First-principles data

CdSn2S3 (Cmmm) by r²SCAN+rVV10 -> density of states within about 0.4 eV of the Fermi level 0.119 states/eV per atom, energy relative to the I4/mmm order 12.88 meV/atom
GdScCu$_4$ (Pmma) by HSE06 -> density of states within about 0.4 eV of the Fermi level 0.524 states/eV per atom, spin polarisation near the Fermi level 4.15 %, largest spin moment on one atom 7.167 μB
Ga$_5$Sb$_3$N$_7$As (P3m1), keeping the Ga$_5$Al$_3$N$_7$As lattice by HSE06 -> density of states within about 0.4 eV of the Fermi level 0.115 states/eV per atom
VMo$_2$Si$_3$C$_6$ (P3m1), +3% [1$\bar{1}$00] uniaxial strain by mBEEF -> density of states within about 0.4 eV of the Fermi level 0.285 states/eV per atom, energy relative to the unstrained cell 9.006 meV/atom, uniaxial stress, positive in tension 8.661 GPa
Sc$_3$Hf$_2$TaPt$_6$ (Cmmm) by LDA -> density of states within about 0.4 eV of the Fermi level 0.825 states/eV per atom
La$_8$Cu$_2$Ag (C2/m), (010)-plane biaxial strain: -2.4% by TPSS -> density of states within about 0.4 eV of the Fermi level 1.103 states/eV per atom
Sr$_3$Cd$_2$SnGe (Imm2) by r²SCAN -> density of states within about 0.4 eV of the Fermi level 0.487 states/eV per atom
Ta$_2$Pd$_2$GeSi (Pmc2$_1$) by AM05 -> density of states within about 0.4 eV of the Fermi level 0.527 states/eV per atom